Br on O's site in bixbyite In2O3 in Ia-3 (net spin 1 μB at charge +2 and 0 μB at charge +1) was studied in DFT (r2SCAN) (remark: one charge would lose its carrier to a band; from an extrapolated curve; such barriers missed their lab check, and real ones can be far lower), where its Marcus electron-capture barrier, q = +2 equals 0.32 eV.
Substitutional Ag on the Si site in 3C-silicon carbide in F-43m, cubic (net magnetization 3 μB (q = 0), 2 μB (q = -1)) was studied in hybrid DFT (HSE06) (remark: the spin is unsure; such barriers missed their lab check, and real ones can be far lower), where its Marcus electron-capture barrier, q = 0 equals 0.14 eV, its classical hole capture barrier at charge -1 from the configuration coordinate diagram equals 2.11 eV and its Marcus barrier for hole capture in charge state -1 equals 1.78 eV.
Within DFT (r2SCAN), the Fe-C pair (Fe_i–C_Si) in silicon (Si) (total spin moment of 3 μB in the +1 charge state and 2 μB in the 0 charge state, with a metastable structure in the +1 charge state) (remark: the pair isn't bound at some charges; such barriers missed their lab check, and real ones can be far lower) is found to have a Marcus electron-capture barrier, q = +1 of 0.71 eV and a Marcus barrier for hole capture in charge state 0 of 0.01 eV.
Within HISS, the vacancy-Ca pair (V_Ga–Ca_Ga) in monoclinic gallium oxide (Ga sites with 4 O ligands, mean bond length 1.84 Å, and 6 O ligands, mean bond length 2.00 Å, net spin moment 1 μB when the charge is +1 and 2 μB when it is 0) (remark: the same atoms are lower as another defect; the spin is unsure; may be a broken-symmetry spin state; the carrier's state changes on the way, so the curve is extrapolated; such barriers missed their lab check, and real ones can be far lower) is found to have a Marcus electron-capture barrier, q = +1 of 0.83 eV.
Within DFT (r2SCAN), the vacancy-C pair (V_N–C_N) in beta-silicon nitride in P6_3/m, hexagonal (N sites with 3 Si ligands, mean bond length 1.73 Å, and 3 Si ligands, mean bond length 1.74 Å, net spin moment 0 μB when the charge is 0 and 1 μB when it is -1) (remark: such barriers missed their lab check, and real ones can be far lower) is found to have a Marcus electron-capture barrier, q = 0 of 0.14 eV, a classical hole capture barrier at charge -1 from the configuration coordinate diagram of 2.37 eV and a Marcus barrier for hole capture in charge state -1 of 0.48 eV.
The vacancy-C pair (V_O–C_Al) in α-alumina in R-3c, rhombohedral (total spin moment of 0 μB in the +3 charge state and 1 μB in the +2 charge state, with a metastable structure in the +2 charge state) was studied in DFT (r2SCAN) (remark: it has rearranged away from the named sites; one charge is never the lowest (negative U); an unsure charge correction; such barriers missed their lab check, and real ones can be far lower), where its Marcus electron-capture barrier, q = +3 equals 0.79 eV, its classical hole capture barrier at charge +2 from the configuration coordinate diagram equals 0.33 eV and its Marcus barrier for hole capture in charge state +2 equals 0.32 eV.
The vacancy-Sb pair (V_Si–Sb_Si) in zinc-blende SiGe (alloy with ordered site occupancy, spin-only moment 1 μ_B at charge state 0, 2 μ_B at charge state -1) was studied in DD-r2SCAN (remark: the same atoms are lower as another defect; the spin is unsure; such barriers missed their lab check, and real ones can be far lower), where its Marcus electron-capture barrier, q = 0 equals 0.78 eV and its Marcus barrier for hole capture in charge state -1 equals 0.32 eV.
Within HISS, the vacancy-In pair (V_Zn–In_Zn) in zinc oxide (ZnO) (net magnetization 2 μB (q = +1), 1 μB (q = 0)) (remark: such barriers missed their lab check, and real ones can be far lower) is found to have a Marcus electron-capture barrier, q = +1 of 0.55 eV and a Marcus barrier for hole capture in charge state 0 of 0.00 eV.
A Ga self-interstitial in gallium phosphide (GaP) (net magnetization 1 μB (q = 0), 0 μB (q = -1)) was studied in hybrid DFT (HSE06) (remark: one charge is never the lowest (negative U); other motions may carry the capture; the carrier moves to other atoms on the way, and a lower barrier may exist; such barriers missed their lab check, and real ones can be far lower), where its Marcus barrier for hole capture in charge state -1 equals 1.87 eV.
Within hybrid DFT (HSE06), substitutional Mg on the Ti site in anatase titanium dioxide (net magnetization 2 μB (q = +2), 1 μB (q = +1)) (remark: the same atoms are lower as another defect; the carrier changes its orbital on the way; such barriers missed their lab check, and real ones can be far lower) is found to have a Marcus electron-capture barrier, q = +2 of 0.84 eV.